{"formula": "Ag1 Pt1 Y1", "case": "film with its surfaces parallel to the (010) planes, slab thickness of about 14 Å, surface indexed in the ordered cell", "xc": "WC", "N(E) within ~0.2 eV of E_F [states/eV per atom]": 0.475}
{"formula": "SrYGa4", "sg": "I-4m2", "xc": "DFT (PBEsol)", "incompressibility [GPa]": 64}